Compound  Case  Method  Remark  Result
amorphous InGaZnO4 quenched at 270 K/ps  O atom (neighbours Zn at 2.01 Å (which has 4 O), Zn at 2.03 Å (4 O), Zn at 2.03 Å (4 O), In at 2.06 Å (5 O)), no defects, quench #5, broadening = 1 eV, energy calibrated to expt. ZnO peak  r2SCAN with half a core hole  such values missed their lab check; a learned potential made the glass  onset of the O K-edge absorption (where the cross-section reaches 0.25 Mb) 531.37 eV; centroid of the O K-edge absorption (over 528 to 548 eV) 538.93 eV; peak energy of the O K-edge absorption (1st of 4 peaks) 534.9 eV; peak energy of the O K-edge absorption (2nd of 4 peaks) 538.2 eV; peak energy of the O K-edge absorption (3rd of 4 peaks) 540.7 eV; peak energy of the O K-edge absorption (4th of 4 peaks) 545.8 eV
non-crystalline Ga-Zn oxide of metal composition Ga:Zn = 1:2  O atom (neighbours Ga at 1.86 Å (which has 4 O), Ga at 1.88 Å (5 O), Zn at 1.96 Å (4 O)), no defects, quench #5, broadening = 1 eV, energy calibrated to expt. ZnO peak  LAK with a full core hole on r2SCAN geometries  such values missed their lab check; a learned potential made the glass  onset of the O K-edge absorption (where the cross-section reaches 0.25 Mb) 532.47 eV; centroid of the O K-edge absorption (over 528 to 548 eV) 538.89 eV; peak energy of the O K-edge absorption (1st of 2 peaks) 534.5 eV; peak energy of the O K-edge absorption (2nd of 2 peaks) 541.3 eV
non-crystalline Ga-Zn oxide of metal composition Ga:Zn = 5:1  O atom (neighbours Ga at 1.83 Å (which has 4 O), Ga at 1.84 Å (5 O), Zn at 2.03 Å (5 O)), 1 eV broadening applied, energies calibrated with the experimental ZnO peak, for defect-free quenched realization 4 after reorganising to a lower-energy structure  LAK with a full core hole on r2SCAN geometries  such values missed their lab check; a learned potential made the glass  onset of the O K-edge absorption (where the cross-section reaches 0.25 Mb) 532.64 eV; centroid of the O K-edge absorption (over 528 to 548 eV) 538.65 eV; peak energy of the O K-edge absorption (1st of 3 peaks) 534.1 eV; peak energy of the O K-edge absorption (2nd of 3 peaks) 536.8 eV; peak energy of the O K-edge absorption (3rd of 3 peaks) 540.0 eV
non-crystalline In-Zn oxide of metal composition In:Zn = 5:1  O atom (neighbours Zn at 1.93 Å (which has 4 O), In at 2.07 Å (6 O), In at 2.10 Å (5 O)), no defects, quench #6, broadening = 1 eV, energy calibrated to expt. ZnO peak  r2SCAN with a full core hole  such values missed their lab check; a learned potential made the glass  onset of the O K-edge absorption (where the cross-section reaches 0.25 Mb) 531.14 eV; centroid of the O K-edge absorption (over 528 to 548 eV) 538.47 eV; peak energy of the O K-edge absorption (1st of 4 peaks) 533.2 eV; peak energy of the O K-edge absorption (2nd of 4 peaks) 539.6 eV; peak energy of the O K-edge absorption (3rd of 4 peaks) 541.5 eV; peak energy of the O K-edge absorption (4th of 4 peaks) 545.1 eV